FInO<sub>3</sub>Sr<sub>2</sub> in P4/nmm | HSE06 | calculated E<sub>gap</sub>: 3.56 eV
Cr<sub>4</sub>Ni in Fmmm | r2SCAN | mean atomic volume: 11.1 Å³ per atom
Nb<sub>2</sub>O<sub>7</sub>Pb<sub>2</sub> in Cmc2<sub>1</sub> | PBEsol | v<sub>t</sub> (polycrystal): 2.480 km/s | Debye temperature from elastic wave velocities: 340.4 K
As<sub>3</sub>In<sub>7</sub>P<sub>2</sub>Sb<sub>2</sub> in R3m | PET-OMat-S (machine-learned potential) | E<sub>form</sub>: -0.17 eV per atom